Simulation summary

With DFT-r2SCAN, we obtain for diffusion of the Si self-interstitial along the coincidence interface of tetragonal WSi2(110) with Ta-terminated WC-type TaN(0001) (4:9 coincidence cell, rotation angle 0.2°, TaN strained by 3.1% and 2.3%) (remark: this method missed its lab check; an idealized interface) a migration barrier in the easiest direction minus the bulk's, plus the segregation energy of -2.06 eV.